Computed values

We ran HISS on a 2D form of monoclinic Mo1 S2 Te2 Zr1 (space group #8) (layer count 2) and found that its calculated band gap is 0.00 eV.
We ran HSE06 on BN (space group F-43m) and found that its calculated band gap is 5.82 eV. In experiments on it, the band gap is 6.3 eV (zincblende, single crystal, indirect, band edge emission).